DFT results

compound & symmetry & case & method & V/N [Å3/atom] \\
\hline
TaZnAl2 & I4/mmm & - & vdW-DF3-opt2 & 15.6 \\
YGaO3 & Pm-3m & - & mBEEF & 10.9 \\
Fe3CoPt2Ni2 & Pmmm & - & EAM (force field) & 11.7 \\
Ta3TiC2Si2 & P3m1 & - & GGA-PBEsol & 13.3 \\
NiPdSi2 & Pmc21 & - & r²SCAN & 13.3 \\
Ga2Al5Sb7 & R3m & - & PET-OMat-S (machine-learned potential) & 30.2 \\
Nb5Te2 & I4/mmm & - & r2SCAN+D3(BJ) & 20.8 \\
MoSe2 & C2/m & 0.5 GPa & optPBE-vdW & 21.8 \\
V2MoAl & P42/mmc & - & LAK & 14.7 \\
Si3C4 & C2/m & - & PET-OMat-S (machine-learned potential) & 10.1 \\
Hf6GeSi & Pm-3 & - & DFT-LDA & 18.5 \\
ZrCo2SiGe & I4mm & - & r²SCAN & 13.8 \\
Nb2GaC MAX phase & P63/mmc & +1.6% uniaxial strain along [11-20] & r²SCAN & 14.5 \\
HgAsN & P3m1 & - & r²SCAN & 18.5 \\
MgVF6 & C2/m & C2/m ordering, 56% unlike pairs & HSE & 14.1 \\
ZrIrGa5 & P4/mmm & -1% biaxial strain in the (001) plane & MACE-MPA-0 (machine-learned potential) & 17.1 \\
TaCu & Pm-3m & - & PET-MAD-S 1.6 (machine-learned potential) & 14.9 \\
Ti4AlSiC2 & P-6m2 & - & LAK & 13.6 \\
CrFeB2 & Cmcm & - & GGA-PBEsol & 8.1 \\
Mo2CrNbN4 & P-3m1 & - & HSE & 9.6 \\
SrGe2Se3 & Immm & - & OFR2 & 24.7 \\
PbCd4S3Se2 & C2/m & - & r²SCAN & 22.6 \\
BaSr2MgTe4 & P2/m & - & WC & 35.1 \\
N & Pa-3 & - & r2SCAN+D3(BJ) & 19.7 \\